Computed values

| crystal | symmetry | case | theory | density of states within about 0.2 eV of the Fermi level [states/eV per atom] |
|---|---|---|---|---|
| cobalt platinum nickel silicide (CoPtNiSi6) | P3m1 | - | OFR2 | 0.175 |
| BaIr2BAs | I4mm | sheared by +1.8% between the [110] and [001] axes | DFT-HSE06 | 0.213 |
| zirconium ruthenium carbide (Zr2Ru6C) | Fm-3m | using the Ti2Ru6C cell parameters | DFT (LDA) | 0.761 |
| strontium silver oxide (SrAgO2) | Cmmm | - | HLE17 | 0.272 |